r2SCAN+U gives Ba2Ac2Mn4O11 (Cmmm) an atomic volume of 13.4 Å3/atom.
r2SCAN+U predicts that Np2BrCl5 (Pm) has a hull distance of 3 meV per atom and a theoretical density of 5.67 g/cc.
r2SCAN+U gives SrAg2FeF8 (P2/m) an electron effective mass along b of 1.7 mₑ and an effective electron mass m*_e (∥ [101]) of 7.9 mₑ.
r2SCAN gives indium sulfide (R-3) a mean Bader basin volume V_Bader of In of 15.3 Å3 and a mean Bader basin volume V_Bader of S of 28.2 Å3.
r2SCAN+rVV10 predicts that C12H25NO13 (P1) has a principal component of the electric field gradient at the nitrogen site of -5.26 ×10²¹ V/m², a N quadrupolar asymmetry parameter η_Q of 0.36, a N NQCC (absolute value) of 2.60 MHz and a max. NQR freq. (N) of 2.18 MHz.
HSE06 predicts that copper selenite (P21/c) has a computed E_g^dir of 3.68 eV.
r2SCAN gives Ca3Zn4 (Immm) a compression modulus of 37 GPa.
r2SCAN shifted to the HSE06 gap predicts that Rb2Zn(SeO3)2 (R-3m) has a refractive index n (λ → ∞) of 1.79, an ion-clamped dielectric constant of 3.19, a refractive index at 589 nm of 1.81, a birefringence Δn at long wavelengths of 0.144, a birefringence at 589 nm of 0.155 and a V-number of 44.